triclinic MnScAlS₂Se₂ in P1, No. 1 was studied in r2SCAN (remark: doubtful: the cell and its end members may not have kept one structure), where its excess enthalpy over a mechanical mixture of P1 MnSc₂S₂Se₂ and P1 MnAl₂S₂Se₂ equals 4.140 meV atom⁻¹.